Computed values

Calculations on LiNpICl4 in C2/m, no. 12 with r²SCAN+U yield a shortest Li–Cl bond length of 2.38 Å, a shortest Np–Cl bond length of 2.57 Å and a shortest Np–I bond length of 3.09 Å. With r²SCAN+rVV10, we obtain for Ba6Bi2AsS in P2_1/c, no. 14 a shortest Ba–S bond length of 3.12 Å, a shortest Ba–As bond length of 3.16 Å and a shortest Ba–Bi bond length of 3.55 Å. With r²SCAN+rVV10, we obtain for GeCl3F in Cmc2_1, no. 36 a shortest Ge–F bond length of 1.71 Å and a shortest Ge–Cl bond length of 2.10 Å. With DFT (r2SCAN), we obtain for LaRhCuAl5 intermetallic in Imm2, no. 44 a shortest Cu–Al bond length of 2.35 Å, a shortest Rh–Al bond length of 2.36 Å and a shortest La–Cu bond length of 3.19 Å. Calculations on SrZnIn2 intermetallic in Cmcm, no. 63 with DFT (r2SCAN) yield a shortest Zn–In bond length of 2.83 Å and a shortest Sr–Zn bond length of 3.35 Å. With DFT (r2SCAN), we obtain for PtSbS in Pca2_1, no. 29 a shortest Pt–S bond length of 2.42 Å and a shortest Sb–S bond length of 2.48 Å. With r²SCAN+U, we obtain for MgFeTiO4 (magnesium iron titanium oxide) in P4_1, no. 76 a shortest Ti–O bond length of 1.83 Å, a shortest Fe–O bond length of 2.07 Å and a shortest Mg–O bond length of 2.08 Å. With DFT (r2SCAN), we obtain for Sr3Pt8Ge (strontium platinum germanide) in R3m, no. 160 a shortest Pt–Ge bond length of 2.50 Å, a nearest-neighbour Pt–Pt distance of 2.70 Å and a shortest Sr–Pt bond length of 3.05 Å. With DFT (r2SCAN), we obtain for Na2CaNpF8 in I-4m2 a shortest Np–F bond length of 2.27 Å, a shortest Ca–F bond length of 2.35 Å and a shortest Na–F bond length of 2.40 Å. Calculations on AuSn intermetallic in P2_1/m, no. 11 with DFT (r2SCAN) yield a shortest Au–Sn bond length of 2.81 Å. With DFT (r2SCAN), we obtain for Tb5Ni2In4 in Pbam a shortest Tb–Ni bond length of 2.75 Å, a shortest Ni–In bond length of 2.83 Å and a shortest Tb–In bond length of 3.16 Å. Calculations on La10Bi3Sb3 in P-62m with r²SCAN+rVV10 yield a nearest-neighbour La–La distance of 3.25 Å, a shortest La–Sb bond length of 3.25 Å and a shortest La–Bi bond length of 3.26 Å. With DFT (r2SCAN), we obtain for Zr6Rh5Zn intermetallic in Immm, no. 71 a shortest Zr–Rh bond length of 2.65 Å and a shortest Zr–Zn bond length of 2.84 Å. Calculations on K2FeSnCl6 (potassium iron tin chloride) in P-1, no. 2 with r²SCAN+U+rVV10 yield a shortest Fe–Cl bond length of 2.43 Å, a shortest Sn–Cl bond length of 2.79 Å and a shortest K–Cl bond length of 3.14 Å. Calculations on α-bismuth monobromide in C2/m, no. 12 with r²SCAN+rVV10 yield a shortest Bi–Br bond length of 2.91 Å and a nearest-neighbour Bi–Bi distance of 3.00 Å. With DFT (r2SCAN), we obtain for Y2B5 (yttrium boride) in P2_1/c, no. 14 a nearest-neighbour B–B distance of 1.66 Å and a shortest Y–B bond length of 2.60 Å. With DFT (r2SCAN), we obtain for CsCrTeO6 in P312, no. 149 a shortest Cr–O bond length of 1.87 Å, a shortest Te–O bond length of 1.93 Å and a shortest Cs–O bond length of 3.08 Å. Calculations on La4N2S in C2/m, no. 12 with DFT (r2SCAN) yield a shortest La–N bond length of 2.55 Å and a shortest La–S bond length of 2.96 Å. Calculations on Cs2MnZr3O8 (cesium manganese zirconium oxide) in R3m, no. 160 with r²SCAN+U yield a shortest Zr–O bond length of 2.09 Å, a shortest Mn–O bond length of 2.13 Å and a shortest Cs–O bond length of 2.93 Å. Calculations on MnPaO3 (manganese protactinium oxide) in R-3c, no. 167 with r²SCAN+U yield a shortest Mn–O bond length of 2.01 Å and a shortest Pa–O bond length of 2.28 Å. With r²SCAN+rVV10, we obtain for Ba5PI5 in C2/m, no. 12 a shortest Ba–P bond length of 3.10 Å and a shortest Ba–I bond length of 3.43 Å. Calculations on Sm3BiO3 (samarium bismuth oxide) in C2/m, no. 12 with DFT (r2SCAN) yield a shortest Sm–O bond length of 2.26 Å and a shortest Sm–Bi bond length of 3.28 Å. With r²SCAN+rVV10, we obtain for Cs2LiRhBr6 (cesium lithium rhodium bromide) in P-3m1, no. 164 a shortest Rh–Br bond length of 2.51 Å, a shortest Li–Br bond length of 2.67 Å and a shortest Cs–Br bond length of 3.72 Å. With r²SCAN+U, we obtain for RbPuVF6 (rubidium plutonium vanadium fluoride) in Imma, no. 74 a shortest V–F bond length of 2.07 Å, a shortest Pu–F bond length of 2.32 Å and a shortest Rb–F bond length of 2.96 Å.